Calculated properties

We ran r2SCAN on AlRu₄Hf₃ (No. 166) and found that its bulk modulus is 213 GPa. We ran r2SCAN+rVV10 on BiInCa (No. 63) and found that its bulk modulus is 40 GPa. When SeF (No. 1) is calculated with r2SCAN+rVV10, the bulk modulus is 13 GPa. We ran r2SCAN on CuAu6Zn (P4/mmm) and found that its bulk modulus is 152 GPa. We ran r2SCAN+U on Mn₃TeO₆ (No. 148) and found that its bulk modulus is 130 GPa. We ran r2SCAN on AlSr₂SbO₆ (No. 225) and found that its bulk modulus is 177 GPa. We ran r2SCAN+U on K2MnF6 (P63mc) and found that its bulk modulus is 29 GPa. We ran r2SCAN on AgRuY₂ (No. 123) and found that its bulk modulus is 86 GPa. We ran r2SCAN on La₃BO₃S₃ (No. 2) and found that its bulk modulus is 87 GPa. We ran r2SCAN+rVV10 on SbAs₃ (No. 160) and found that its bulk modulus is 44 GPa. When LaCu2In2 (I4/mmm) is calculated with r2SCAN, the bulk modulus is 80 GPa. When SrNi₂FeP₃O₁₂ (No. 74) is calculated with r2SCAN+U, the bulk modulus is 121 GPa. We ran r2SCAN on Hf2(PO4)2(SO4) (Cc) and found that its bulk modulus is 78 GPa. When HfNbIn2 (P4/mmm) is calculated with r2SCAN, the bulk modulus is 121 GPa. When ZrZnInGa (Pmmm) is calculated with r2SCAN, the bulk modulus is 102 GPa. We ran r2SCAN on Zn₃Au₄Sr₂Ge (No. 115) and found that its bulk modulus is 77 GPa. We ran r2SCAN on Ba6Co25S27 (P-1) and found that its bulk modulus is 50 GPa. We ran r2SCAN on CoIrGe4 (P4/mmm) and found that its bulk modulus is 147 GPa. When GaPd₆Y (No. 123) is calculated with r2SCAN, the bulk modulus is 153 GPa. When SnYLa₂ (No. 123) is calculated with r2SCAN, the bulk modulus is 47 GPa. We ran r2SCAN+rVV10 on CrPSe₂S₂ (No. 12) and found that its bulk modulus is 31 GPa. When η-Fe₃Mo₃N (No. 227) is calculated with r2SCAN, the bulk modulus is 227 GPa. When Mg₂CrO₅B (No. 55) is calculated with r2SCAN+U, the bulk modulus is 175 GPa. We ran r2SCAN+U on CoCuSrF₆ (No. 5) and found that its bulk modulus is 69 GPa. We ran r2SCAN on ZrNiZn2 (Cmcm) and found that its bulk modulus is 134 GPa. We ran r2SCAN on AlNiCoTi (No. 216) and found that its bulk modulus is 175 GPa. When Tutton salt Tl₂Ni(SO₄)₂·6H₂O is calculated with r2SCAN+U, the bulk modulus is 30 GPa. When Sc₈PSe₄S₃ (No. 166) is calculated with r2SCAN, the bulk modulus is 94 GPa. When Al₈NiSc₂ (No. 123) is calculated with r2SCAN, the bulk modulus is 101 GPa. When NaCsSe (No. 129) is calculated with r2SCAN+rVV10, the bulk modulus is 22 GPa. We ran r2SCAN on VIrO₅ (No. 15) and found that its bulk modulus is 66 GPa. We ran r2SCAN on Mn₃Ti₃SiAs₂ (No. 189) and found that its bulk modulus is 124 GPa.